Computed values

Calculations on LuSc3O6 in R-3 with r²SCAN0 yield a calculated VBM–CBM gap of 7.1 eV.
Calculations on NbCo2 in P6_3/mmc (-1.5% isotropic strain within the (10-10) plane) with DFT-PBEsol yield a length of lattice vector c of 7.536 Å, a mass per unit volume of 9.692 g cm⁻³, a ⟨dNN⟩ of 2.445 Å, a min. Nb–1NN distance of 2.709 Å, a distance from niobium to the furthest atom in its first coordination sphere of 2.909 Å and a lattice strain perpendicular to the (10-10) planes of 1.221 %.